Simulation summary

Formula & Space group & Functional & ΔE$_f$ [eV per atom] \\
\hline
CaBaOS & P6$_3$mc & r2SCAN+D3(BJ)-ATM & -2.66 \\